Computed values

L12 NbRh3(110) deposited on cubic CdF2(110) by r2SCAN+rVV10 -> minimum atom–atom distance between film and substrate 2.19 Å, interface dipole (ID) 0.0544 eV
hexagonal NbSe2(0001) deposited on InSe(0001) [P-6m2] by r2SCAN+rVV10 -> minimum atom–atom distance between film and substrate 3.52 Å, interface dipole (ID) 0.249 eV
fcc Ag(111) deposited on fergusonite NdNbO4(22-1), fit 3 by r2SCAN+rVV10 -> minimum atom–atom distance between film and substrate 2.24 Å, interface dipole (ID) 0.339 eV
rhombohedral LiCoO2(10-14) deposited on cubic Si(111), fit 4 by r2SCAN+rVV10 -> minimum atom–atom distance between film and substrate 1.73 Å